DFT-r2SCAN run on an O vacancy with 2 N in place of 2 O beside it near the interface of amorphous Al2O3 on ZnO(11-20), 0.5 Å into the amorphous Al2O3 from interface 1 (remark: one site in one model; the glass itself may hold the carrier; the same calculation in HSE06 missed its lab check) finished: transition level above valence band of ZnO (+1/0) = 1.21 eV